Formula, Space group, System, Theory, Remark, Result, experiment
Nb6Mg3O11, P-3m1, -, DD-RSH-CAM, -, calculated width of the largest electronic gap close to EF 1.567 eV; calculated energy gap between occupied and unoccupied states 1.567 eV, -
Ti6ZrGe4, R-3m, "(0001) face, film 21.1 angstroms in thickness", HSE06, -, calculated bandgap 0.00 eV, -
RhRuMgSi, F-43m, -, r2SCAN+SOC, -, calculated bandgap 0.00 eV, -
Zr2Ge, I4/mcm, "(101) face, film 4.2 angstroms in thickness", r²SCAN, -, calculated bandgap 0.00 eV, -
Al3InSc2N6, Pmm2, -, HSE06, -, unit cell dimension a 3.018 Å; cell length b 4.364 Å; cell parameter along the c axis 9.124 Å, -
Ag2Pd5, C2/c, -, r²SCAN, -, calculated bandgap 0.00 eV, -
Mg3BN3, P63/mmc, "Pd on the B site, 1 in every 8 substituted", mBEEF, -, total spin magnetic moment of the cell 1 μ_B; maximum spin magnetic moment on a single atom 0.627 μ_B, -
LuLiTe2, R-3m, "(11-20) face, film 6.3 angstroms in thickness", HSE06, -, surface energy σ 0.71 J/m2, -
Fe4TiSi3, P4/mmm, -, HISS, -, calculated width of the largest electronic gap close to EF 1.738 eV; calculated energy gap between occupied and unoccupied states 1.738 eV, -
Pt3Al4, C2/m, -, GAM, -, calculated bandgap 0.00 eV, -
Mg2La3In4, C2/m, "(010) surface, 7.4 Å film", r²SCAN, -, surface energy σ 0.99 J/m2, -
AlCu3, P3m1, -, rev-vdW-DF2, doubtful: it includes the strain energy of another functional's geometry, heat of formation -0.03 eV atom⁻¹, "AlCu3 (phase not stated): formation enthalpy = -16.8 kcal/mol, or -0.182 eV/atom (298 K)"
Ga5Rh6Sc, C2/m, "Zn on the Ga site (site 3 of 3), 1 in every 15 substituted", r2SCAN+SOC, -, mean density of states in a window of roughly ±0.4 eV centred on EF 0.300 states/eV per atom, -
Bi2RhCa, P4/nmm, "(100) face, film 9.0 angstroms in thickness", PET-OMat-S (machine-learned potential), -, surface energy σ 0.46 J/m2, -
PtAu15, P-6m2, -, HSE06, -, heat of formation 0.01 eV atom⁻¹, -
SnBr2, P63/m, "(10-10) face, film 14.3 angstroms in thickness", GGA-PBEsol, -, IP 6.01 eV, -
monoclinic MoZnO4, -, "(001) face, film 9.7 angstroms in thickness", r2SCAN+rVV10, -, calculated minimum direct energy gap 3.218 eV, "bulk MoZnO4 (wolframite, P2/c): band gap = 3.22 eV"
Sn3Se2S4, P-1, "sheet, 1L", LDA, -, IP 6.66 eV, -
Ru2MnAs, P4/mmm, "neutral interstitial H, supercell of 32 atoms", r²SCAN, doubtful: two programs disagree under PBEsol, maximum spin magnetic moment on a single atom 3.650 μ_B, -
WSnCdO6, P42nm, "neutral O monovacancy (4-fold site), 36-atom simulation cell, with respect to the elemental phases", r2SCAN+D3(BJ)-ATM, -, energy of formation 4.01 eV, -
Pb6STe5, P-3m1, "(10-10) face, film 11.7 angstroms in thickness", optPBE-vdW, -, electron affinity χ 4.35 eV, -
SnZn4GeO8, C2/m, "neutral Ge-on-Zn antisite (4-fold site), 28-atom simulation cell, with respect to the elemental phases", BLYP, doubtful: it includes the strain energy of another functional's geometry, energy of formation 2.53 eV, -
Ga2In4PAs5, Pm, "neutral As monovacancy (site 3 of 5), 24-atom simulation cell, with respect to the elemental phases", SevenNet-0 (machine-learned potential), -, energy of formation 1.79 eV, -
ZnN6, C2, "Au substituting for Zn, 25% Au", PBEsol+SOC, -, total spin magnetic moment of the cell 0.980 μ_B; maximum spin magnetic moment on a single atom 0.362 μ_B; maximum magnitude of the site-projected orbital moment 0.135 μ_B, -